| Formula | Space group | System | Functional | Result |
|---|---|---|---|---|
| MgCd2ZnSe4 | I-4 | - | r²SCAN+rVV10 | Mg root mean square displacement (1D RMSD) at 298 K 0.125 angstrom; Cd root mean square displacement (1D RMSD) at 298 K 0.136 angstrom; Zn root mean square displacement (1D RMSD) at 298 K 0.125 angstrom; Se root mean square displacement (1D RMSD) at 298 K 0.115 angstrom |
| Cr2TiO4 | I41/amd | at 600 K | r²SCAN+U | median heat-carrier speed in the least thermally conductive direction 1.3 km/s; median τ of heat-carrying phonons along the direction of lowest κ 5.1 ps |
| Ga7AlAs8 | F-43m | - | DFT-r2SCAN | αV/3 at 100 K 2.7 ×10⁻⁶ K⁻¹; αV/3 at 200 K 5.4 ×10⁻⁶ K⁻¹; αV/3 at 300 K 6.3 ×10⁻⁶ K⁻¹; αV/3 at 400 K 6.6 ×10⁻⁶ K⁻¹; αV/3 at 500 K 6.8 ×10⁻⁶ K⁻¹; αV/3 at 700 K 6.9 ×10⁻⁶ K⁻¹ |
| InTe | R3m | temp. 300 K | r²SCAN+rVV10 | third-order anharmonic force in classically sampled thermal configurations as a percent of the harmonic force 20; percent of heat-carrying phonon scattering due to four-phonon processes 16; percentage of κ_lat carried by phonon coherences 0.00 |